r2SCAN+rVV10 predicts that NaPuTeSe (R3m, No. 160) has an electrons per atom (filled shells, Pu 6d) of 2.1, an electrons per atom (filled shells, Pu 5f) of 5.3, a band centre from the valence band top (filled shells, Pu 5f) of -0.92 eV, an electrons per atom (filled shells, Te 5s) of 1.6, a band centre from the valence band top (filled shells, Te 5s) of -10.60 eV and an electrons per atom (filled shells, Te 5p) of 4.6.